Simulation summary

Compound & System & Theory & Surface energy [J/m2] \\
\hline
MnP-type IrSi & (011) surface plane & r2SCAN meta-GGA & 1.68 \\